Simulation summary

Compound; System; Theory; Remark; Result
unsupported 6-cation-layer (010) slab cleaved from ferroelectric o-Hf0.5Zr0.5O2 (Pca21); c-axis polarization, alternating hafnium and zirconium planes, HF uptake of 1 per 27 Å² per side; r2SCAN+rVV10; not checked against measurements; "spacing between cation layers 1 and 2 (counted from the surface, mean of both faces) 2.312 Å; spacing between cation layers 2 and 3 (counted from the surface, mean of both faces) 2.701 Å; spacing between cation layers 3 and 4 (counted from the surface, mean of both faces) 2.331 Å"
a free-standing (100) film of 8 cation layers cut from tetragonal (P42/nmc) ZrO2; indexed on a 3.6 × 3.6 × 5.2 Å cell, with 3 HCl taken up on each face per 37 Å² cell; r2SCAN+rVV10; not checked against measurements; "spacing between cation layers 1 and 2 (counted from the surface, mean of both faces) 1.598 Å; spacing between cation layers 2 and 3 (counted from the surface, mean of both faces) 1.918 Å; spacing between cation layers 3 and 4 (counted from the surface, mean of both faces) 1.755 Å; spacing between cation layers 4 and 5 (counted from the surface, mean of both faces) 1.830 Å"
isolated slab with 3 metal-atom layers built from bulk P42/nmc HfO2 in the (112) orientation; symmetry-restricted bare slab, Miller indices for a 3.6 × 3.6 × 5.2 Å cell; r2SCAN+rVV10; "not checked against measurements; keeps its phase only while its symmetry is held"; spacing between cation layers 1 and 2 (counted from the surface, mean of both faces) 1.690 Å